Within transition-state theory on optB88-vdW//r2SCAN+rVV10, the reaction CoCp(CO)2 → Co(CO)2* + C5H5* (CoCp(CO)2 = dicarbonyl(cyclopentadienyl)cobalt) on amorphous HfO₂ film surface with an areal OH density of 6.7/nm² (1.19 nm² cell, gas at 10 Pa) (remark: r2SCAN+rVV10 missed its lab check on sticking probabilities; a lower path may exist; one patch of a glass that a learned potential made; the product can fall back, so it assumes a further step that takes 1 s; the saddle may be that of another motion; with estimated vibrations) is found to have a log10 of the net rate per site in s⁻¹ at 150 °C, for this reaction in the absence of competing ones of -19.2, a log10 of the net rate per site in s⁻¹ at 250 °C, for this reaction in the absence of competing ones of -18.2, a log10 of the net rate per site in s⁻¹ at 350 °C, for this reaction in the absence of competing ones of -17.4 and a log10 of the net rate per site in s⁻¹ at 450 °C, for this reaction in the absence of competing ones of -16.9.
The reaction Mo(cht)(CO)3 → C10H7MoO3* + H* (by C-H scission; Mo(cht)(CO)3 = tricarbonyl(cycloheptatriene)molybdenum) on Co (0001), bare (0.84 nm² cell) was studied in RPBE//r2SCAN+rVV10 (remark: r2SCAN+rVV10 missed its lab check on barriers; a higher saddle may lie on the way; a lower path may exist; crowded by its periodic images; other bonds change too), where its energy barrier with respect to the adsorbed state equals 1.49 eV and its ETS − E(separated reactants) equals 1.67 eV.
HfCl4 adsorbed on a full inhibitor layer of pyridine (bound by pyridine → C5H4N* + ½ H2; 4.7 per nm²), less one molecule per cell, on Cu (111), bare (1.48 nm² cell) was studied in transition-state theory on rev-vdW-DF2//r2SCAN+rVV10 (remark: not checked against measurements; it binds more strongly between the inhibitors; rates may be too high at low temperature; with estimated vibrations), where its log10(k_des/s⁻¹) for molecular desorption at 150 °C equals 10.4, its log10(k_des/s⁻¹) for molecular desorption at 250 °C equals 11.6 and its log10(k_des/s⁻¹) for molecular desorption at 350 °C equals 12.4.
Within transition-state theory on optB88-vdW//r2SCAN+rVV10, tris(methylcyclopentadienyl)yttrium adsorbed on a full inhibitor layer of (dimethylamino)trimethylsilane (bound by SiMe3(NMe2) → SiC5H14N* + ½ H2; 2.0 per nm²) on bare W(110) (1.48 nm² cell) (remark: not checked against measurements; with estimated vibrations) is found to have a kB T² d ln k_des/dT for molecular desorption at 250 °C of 1.17 eV, a log10(k_des/s⁻¹) for molecular desorption at 150 °C of 5.9, a log10(k_des/s⁻¹) for molecular desorption at 250 °C of 8.6 and a log10(k_des/s⁻¹) for molecular desorption at 350 °C of 10.4.
Within transition-state theory on optB88-vdW//r2SCAN+rVV10, the reaction Ru(EtCp)* + H2 → RuH* + EtCpH on β-Si3N4(0001) with 6.0 OH and 6.0 NH per nm², carrying the product of O-H* + Ru(EtCp)(dmpd) → O-Ru(EtCp)* + Hdmpd (1.50 nm² cell, gas at 10 Pa) (remark: not checked against measurements; a lower path may exist; a structure isn't fully relaxed; includes a rearrangement of the surface; the product can fall back, so it assumes a further step that takes 1 s; the reference surface relaxed to a lower form; the slab has a lower form; with estimated vibrations) is found to have a log10 of the net rate per site in s⁻¹ at 150 °C, for this reaction in the absence of competing ones of -14.5, a log10 of the net rate per site in s⁻¹ at 250 °C, for this reaction in the absence of competing ones of -13.9, a log10 of the net rate per site in s⁻¹ at 350 °C, for this reaction in the absence of competing ones of -13.6 and a log10 of the net rate per site in s⁻¹ at 450 °C, for this reaction in the absence of competing ones of -13.3.
Within transition-state theory on ωB97M-V//r2SCAN+rVV10, the reaction RuCpEt(CO)2 → Ru(C5H5)Et(CO)* + CO (RuCpEt(CO)2 = dicarbonyl(cyclopentadienyl)(ethyl)ruthenium) at a full inhibitor layer of bis(dimethylamino)dimethylsilane (bound by SiMe2(NMe2)2 + H* → SiC4H12N* + C2H7N; 2.1 per nm²), less one molecule per cell, on amorphous SiO2 with 4.1 OH per nm² (1.45 nm² cell, gas at 10 Pa) (remark: not checked against measurements; from a constrained structure, not a true saddle; one patch of a glass that a learned potential made; the reference layer relaxed to a lower form; the slab has a lower form; with estimated vibrations) is found to have a log10[k(250 °C)/s⁻¹] for the adsorbed precursor state reacting of -7.8.
Tetrakis(tert-butoxo)hafnium adsorbed on NH/TiN(111) (1 ML, adsorbed at the next-layer N sites) (1.47 nm² cell) was studied in optB88-vdW//r2SCAN+rVV10 (remark: not checked against measurements), where its non-dissociative adsorption energy (negative if bound) equals -1.28 eV.
The reaction [C8H18O3P]* + Ru(tmm)(CO)3 → [C8H18O3P]Ru(tmm)(CO)2* + CO (Ru(tmm)(CO)3 = tricarbonyl(trimethylenemethane)ruthenium) at a full inhibitor layer of octylphosphonic acid (bound by OctPO3H2 → PC8H18O3* + ½ H2; 5.7 per nm²), less one molecule per cell, on bare Ru(0001) (1.57 nm² cell) was studied in r2SCAN+rVV10 (remark: not checked against measurements; from a constrained structure, not a true saddle; the reference layer relaxed to a lower form), where its ETS − E(separated reactants) equals 4.27 eV and its energy barrier with respect to the adsorbed state equals 4.86 eV.
Within HSE06-D3(BJ)//r2SCAN+rVV10, H2 adsorbed on a full inhibitor layer of acetic acid (bound by AcOH + OH* → C2H3O2* + H2O; 4.1 per nm²) on a-MoO₃ surface (4.1 OH nm⁻²) representing the native oxide of molybdenum (1.46 nm² cell) (remark: r2SCAN+rVV10 missed its lab check on layers' densities and losses; one patch of a glass that a learned potential made; the reference surface relaxed to a lower form) is found to have a non-dissociative adsorption energy (negative if bound) of -0.08 eV.
Within optB88-vdW//r2SCAN+rVV10, the reaction Al(iBu)3 → C12H26Al* + H* (by C-H scission; Al(iBu)3 = triisobutylaluminium) at a full inhibitor layer of butanethiol (bound by BuSH → C4H9S* + ½ H2; 5.9 per nm²), less one molecule per cell, on Mo (110), bare (1.54 nm² cell) (remark: not checked against measurements) is found to have an E(adsorbed products) − E(separated reactants) of 0.02 eV.
Within r2SCAN+rVV10, the reaction Si-H* + Hf(MeCp)2Me(OMe) → Si-OMe* + HfH(MeCp)2Me (Hf(MeCp)2Me(OMe) = methoxo(methyl)bis(methylcyclopentadienyl)hafnium) on 4H-SiC(0001) slab with every top-layer silicon atom terminated by one hydrogen atom (0.98 nm² cell) (remark: on the hexagonally stacked one of this polytype's two terraces) is found to have a qB(reacting Si, TS) from Bader charge analysis of 2.85 e, a qB(reacting H, TS) from Bader charge analysis of -0.67 e, a qB(reacting Hf, TS) from Bader charge analysis of 2.22 e and a qB(reacting O, TS) from Bader charge analysis of -1.31 e.